Computed values

| compound | space group | case | functional | remark | isotropic component of the ¹⁷⁷Hf hyperfine tensor [MHz] | ¹⁷⁷Hf anisotropic hyperfine parameter b (A∥ = a + 2b) [MHz] |
|---|---|---|---|---|---|---|
| monoclinic HfO₂ | - | Ta in an interstitial position (Taᵢ), charge 0, spin 1/2, about C1 symmetry, nucleus: Hf with 7 O at 2.04 to 2.26 Å, 3.78 Å from the atom with the most spin | PBEsol on HSE06 geometries | hardly checked against measurements for such a metal; the orbital term is left out, and may be large; the isotropic part lacks core polarization | 9.51 | 0.38 |
| HfZrO4 | Pc | C on O's site, polar orthorhombic phase, Hf and Zr in alternate (001) planes, charge -1, spin 1/2, on the O site with 2 Hf and 2 Zr at a mean 2.19 Å, about C1 symmetry, nucleus: Hf with 6 O at 2.08 to 2.31 Å and 1 C at 2.23 Å, 2.23 Å from the atom with the most spin | r²SCAN on HSE06 geometries | this charge is never the stable one; the isotropic part lacks core polarization | 74.7 | 11.4 |